DFT results

* an extra F atom in amorphous Ta50Si20N30, in one cell, at the most stable site, with nearby atoms Ta 2.07, Si 2.48, Ta 2.63 Å away: r²SCAN (remark: a learned potential made the glass) vibrational frequency of F in the fixed host (lowest of three modes) 152 cm⁻¹, vibrational frequency of F in the fixed host (middle of three modes) 217 cm⁻¹, vibrational frequency of F in the fixed host (highest of three modes) 405 cm⁻¹
* one fluorine atom introduced into the amorphous Cu50Ta50 structure, single cell, lowest-energy site, Ta neighbors at 2.14, 2.17, 2.24 and 2.53 Å: r²SCAN (remark: a learned potential made the glass) vibrational frequency of F in the fixed host (lowest of three modes) 236 cm⁻¹, vibrational frequency of F in the fixed host (middle of three modes) 309 cm⁻¹, vibrational frequency of F in the fixed host (highest of three modes) 337 cm⁻¹
* transition state for diffusion of F into the Si-terminated hexagonal MoSi2(10-11) surface, 9.8 fluorine adatoms per square nanometer (7 per cell), all left on the surface but the most weakly bound, which is between its best surface site and its best buried site no deeper than 2.15 Å: rev-vdW-DF2 (remark: a whole plane shifted sideways, so it may depend on the slab's size; the saddle leads to a state with another adatom moved) vibrational frequency of F in the fixed host (lower of two modes across the path) 262 cm⁻¹, vibrational frequency of F in the fixed host (higher of two modes across the path) 343 cm⁻¹
* atomic F on the Ru/Si-terminated CsCl-type RuSi(110) surface, weakest-bound F at 5.5 atoms/nm² (4/cell), most stable site, others still adsorbed: rev-vdW-DF2 (remark: metastable, as a structure with another adatom moved lies lower) vibrational frequency of F in the fixed host (lowest of three modes) 24 cm⁻¹, vibrational frequency of F in the fixed host (middle of three modes) 58 cm⁻¹, vibrational frequency of F in the fixed host (highest of three modes) 595 cm⁻¹